{"formula": "freestanding HfO2 membrane with (100) faces and 6 cation layers, derived from the polar oIII polymorph (Pca2_1)", "case": "polar axis c, 1×2 cell, bare, doped with 1 Al for Hf and 1 interstitial H per 51 Å² cell, dopants in the second cation layer", "xc": "r2SCAN+rVV10", "remark": "not checked against measurements; includes a lasting rearrangement of the host", "Al solution energy with α-Al2O3 and H2O as reactants and monoclinic HfO2 as product [eV per Al]": -0.365, "doping-induced change in the vacuum level difference (dopant-side surface minus opposite surface) [eV]": 0.24}